{"compound": "monoclinic CsCaInBr2Cl4", "space_group": "C2, monoclinic", "method": "GGA-PBEsol", "B0 [GPa]": 13}
{"compound": "monoclinic Cs2OsO2F4", "space_group": "C2/m, monoclinic", "method": "GGA-PBEsol", "B0 [GPa]": 22}
{"compound": "Cs5AuO2Te", "space_group": "P4/mmm", "method": "SevenNet-l3i5 (machine-learned potential)", "B0 [GPa]": 16}
{"compound": "SrBa2PbTeSe3", "space_group": "Pm", "method": "GGA-PBEsol", "B0 [GPa]": 42}
{"compound": "CaPbSe2", "space_group": "R-3m", "method": "GGA-PBEsol", "B0 [GPa]": 53}
{"compound": "AgCdCl3", "space_group": "C2/m", "method": "r²SCAN", "B0 [GPa]": 28}
{"compound": "orthorhombic KIn3Br4", "space_group": "Cmmm, orthorhombic", "method": "GGA-PBEsol", "B0 [GPa]": 20}
{"compound": "tetragonal K2PBr5", "space_group": "I4mm, tetragonal", "method": "SevenNet-l3i5 (machine-learned potential)", "B0 [GPa]": 9}
{"compound": "Hf2AlC MAX phase", "space_group": "P63/mmc, hexagonal", "method": "SevenNet-0 (machine-learned potential)", "B0 [GPa]": 137}
{"compound": "monoclinic Ag2TiS3", "space_group": "Cc, monoclinic", "method": "PET-OMAD-S (machine-learned potential)", "B0 [GPa]": 35}
{"compound": "orthorhombic Ti3LiAl2", "space_group": "Cmmm, orthorhombic", "method": "GGA-PBEsol", "B0 [GPa]": 97}
{"compound": "Ta2Pd", "space_group": "I4/mcm", "method": "GGA-PBEsol", "B0 [GPa]": 229}
{"compound": "tetragonal Rb2MgGeTe4", "space_group": "I-42m, tetragonal", "method": "PET-OMAD-S (machine-learned potential)", "B0 [GPa]": 18}
{"compound": "rhombohedral ErScO2", "space_group": "R-3m, rhombohedral", "method": "SevenNet-l3i5 (machine-learned potential)", "B0 [GPa]": 91}
{"compound": "A15 Mo3Ir", "method": "PET-OMAD-S (machine-learned potential)", "B0 [GPa]": 281}
{"compound": "trigonal Ba2PI", "space_group": "P-3m1, trigonal", "method": "GGA-PBEsol", "B0 [GPa]": 27}
{"compound": "BeZnSn2As4", "space_group": "I-42m", "method": "GGA-PBEsol", "B0 [GPa]": 65}
{"compound": "orthorhombic Hf4PdZn", "space_group": "Cmmm, orthorhombic", "method": "GGA-PBEsol", "B0 [GPa]": 133}
{"compound": "monoclinic Zr2V2CN", "space_group": "P2/m, monoclinic", "method": "r2SCAN+D3(BJ)", "B0 [GPa]": 186}
{"compound": "tetragonal KAcPb2Se4", "space_group": "I4/mmm, tetragonal", "method": "GGA-PBEsol", "B0 [GPa]": 47}
{"compound": "tetragonal Sc2AsSe", "space_group": "P4/mmm, tetragonal", "method": "GGA-PBEsol", "B0 [GPa]": 93}
{"compound": "TaS", "space_group": "P-6m2", "method": "GGA-PBEsol", "B0 [GPa]": 216}
{"compound": "LiFeCl4", "space_group": "I-4", "method": "GGA-PBEsol", "B0 [GPa]": 4}
{"compound": "Cu2ZnSiO4", "space_group": "C2/m", "method": "HSE", "B0 [GPa]": 163}